* amorphous InGaZnO4 (cooled at 270 K/ps), O atom (neighbours Zn at 1.91 Å (which has 4 O), Zn at 1.92 Å (5 O), In at 2.03 Å (5 O)), defect-free, quenched sample 3, 1 eV broadening, energy scale calibrated to ZnO's measured peak: r2SCAN with half a core hole (remark: not checked against measurements; a learned potential made the glass) O K-edge absorption cross section at the 1st of 4 peaks 0.87 Mb, O K-edge absorption cross section at the 2nd of 4 peaks 0.94 Mb, oxygen K-edge X-ray absorption cross section at peak 3 of 4 0.75 Mb, O K-edge absorption cross section at the 4th of 4 peaks 0.68 Mb